Crystal & Case & Method & Remark & Result \\
\hline
a-HfO2 with 6.7 F/nm² & reaction [C6H6N]H* + Ru(EtCp)2 → [C6H6N]Ru(EtCp)* + EtCpH (Ru(EtCp)2 = bis(ethylcyclopentadienyl)ruthenium) at a full inhibitor layer of aniline (bound by aniline → aniline*; 3.3 per nm²), less one molecule per cell,, 1.19 nm² supercell & ωB97M-V//r²SCAN+rVV10 & not checked against measurements; an unconfirmed saddle; one patch of a glass that a learned potential made; other bonds change too; the slab has a lower form & transition-state energy (relative to the separated reactants) 2.42 eV; activation barrier (from the adsorbed state) 3.65 eV \\
methylated amorphous SiO2 (a model of SiOCH), with 2.8 Si-CH3 and 1.4 OH per nm², carrying the product of O-H* + MoCp2H2 → O-MoH2(C5H5)* + CpH & reaction MoH2(C5H5)* + H2 → MoH3(C5H5)* + H* (with that H on an atom that held the fragment), 1.45 nm² cell, gas at 10 Pa & transition-state theory on rev-vdW-DF2//r²SCAN+rVV10 & not checked against measurements; one patch of a glass that a learned potential made; the product can fall back, so it assumes a further step that takes 1 s; the slab may have a lower form; with estimated vibrations & log10 of the net rate per site in s⁻¹, ignoring competing reactions (150 °C) -26.1; log10 of the net rate per site in s⁻¹, ignoring competing reactions (250 °C) -23.2; log10 of the net rate per site in s⁻¹, ignoring competing reactions (350 °C) -21.4; log10 of the net rate per site in s⁻¹, ignoring competing reactions (450 °C) -20.0 \\
bare copper(111) & reaction Ta(NtBu)(NMe2)3 → C10H26N4Ta* + H* (by C-H scission; Ta(NtBu)(NMe2)3 = (tert-butylimido)tris(dimethylamido)tantalum) at a full inhibitor layer of aniline (bound by aniline → C6H6N* + ½ H2; 5.4 per nm²), 1.48 nm² supercell & rev-vdW-DF2//r²SCAN+rVV10 & not checked against measurements; a surface atom is drawn up, over an unknown barrier; from a constrained structure, not a true saddle & transition-state energy (relative to the separated reactants) 2.53 eV; activation barrier (from the adsorbed state) 3.15 eV; shift of the transition-state energy by the inhibitor (inhibited less uninhibited surface, each at its best site) 2.98 eV \\
bare tungsten(110) & reaction Mo(C6H6)2 → C12H11Mo* + H* (by C-H scission) at a full inhibitor layer of aniline (bound by aniline → C6H6N* + ½ H2; 2.7 per nm²), less one molecule per cell,, 1.48 nm² supercell & r²SCAN+rVV10 & a spectator ligand has slipped on or left its metal; an unconfirmed saddle; other bonds change too & reacting C-H distance at the transition state 1.49 Å; reacting H-W distance at the transition state 1.96 Å; reacting C-W distance at the transition state 2.47 Å \\
clean (100)-oriented TiN surface & reaction C3H7O* + H2 → iPrOH + H* at a full inhibitor layer of isopropanol (bound by iPrOH → C3H7O* + ½ H2; 5.0 per nm²), 1.78 nm² slab cell, gas phase at 10 Pa & transition-state theory on optB88-vdW//r²SCAN+rVV10 & r2SCAN+rVV10 missed its lab check on layers' densities and losses; the reference surface relaxed to a lower form & log10 of the net rate per site in s⁻¹, ignoring competing reactions (150 °C) -13.1; log10 of the net rate per site in s⁻¹, ignoring competing reactions (250 °C) -9.0; log10 of the net rate per site in s⁻¹, ignoring competing reactions (350 °C) -6.4; log10 of the net rate per site in s⁻¹, ignoring competing reactions (450 °C) -4.5 \\
bare ruthenium(0001) & reaction Ru(EtCp)2 → C14H17Ru* + H* (by C-H scission; Ru(EtCp)2 = bis(ethylcyclopentadienyl)ruthenium) at a full inhibitor layer of (diethylamino)trimethylsilane (bound by SiMe3(NEt2) → SiC7H18N* + ½ H2; 1.9 per nm²), less one molecule per cell,, 1.57 nm² slab cell, gas phase at 10 Pa & transition-state theory on rev-vdW-DF2//r²SCAN+rVV10 & not checked against measurements; an unconfirmed saddle; the inhibitors move aside, over an unknown barrier; with estimated vibrations & Arrhenius activation energy of the reaction from the adsorbed state (250 °C) 0.81 eV; log10 of the rate constant of the reaction from the adsorbed state in s⁻¹ (250 °C) 5.3; log10 of the reverse rate constant in s⁻¹ (250 °C) 7.1; log10 of the reaction probability per collision (250 °C) 0.0 \\